HfZrTiN3 (hafnium zirconium titanium nitride) [C2, #5] | SevenNet-0 (machine-learned potential) | mean atomic volume 11.3 Å³/atom
pyrite-type IrO2, Nb replacing Ir (NbIr), site fraction 1/8 | RPBE | density of states within about 0.4 eV of the Fermi energy 0.485 states/eV per atom
ordered LiTa0.5Nb0.5O3 (11-20) surface [R-3, #148], 7.7 Å thick film | GGA-PBE (remark: doubtful: it includes the strain energy of another functional's geometry) | surface energy per unit area 1.06 J/m^2
ordered Hf0.5Zr0.25Ti0.25Cl3 [P-31m, #162] | SevenNet-l3i5 (machine-learned potential) (remark: doubtful: it includes the strain energy of another functional's geometry) | ΔE_f -1.75 eV/atom
3R-LaCuO2, Zn replacing Cu (ZnCu), Zn doping level: 12.5% | GGA-PBE | net spin magnetisation per cell 1 Bohr magnetons | largest atomic spin magnetic moment 0.093 Bohr magnetons
SnO, sheet | GGA-PBEsol | E_vac − E_CBM 3.01 eV
TiVSi4 (titanium vanadium silicide) [P2/c, #13] | DFT-LDA (remark: doubtful: it includes the strain energy of another functional's geometry) | ΔE_f -0.58 eV/atom
CdCuS2 [P3m1], (11-20) surface, 3.8 Å film | GGA-PBE | E_vac − E_F 5.87 eV
InAs, (110) film, about 11 Å thick, with Sb for the outermost As | PBE0@PBE | calculated energy gap 1.55 eV
HgSe [P3221], (10-10) surface, 4.9 Å film | GGA-PBEsol (remark: doubtful: it includes the strain energy of another functional's geometry) | surface energy per unit area 0.47 J/m^2
ordered Sn0.5Ge0.5O2 (0 1 0) surface [Cmmm, #65], 6.6 Å thick film | GGA-PBEsol | IP 7.72 eV
O3-type NaCoO2, Cl replacing O (ClO), Cl doping level: 7.14% | GGA-PBE | net spin magnetisation per cell 1 Bohr magnetons | largest atomic spin magnetic moment 0.266 Bohr magnetons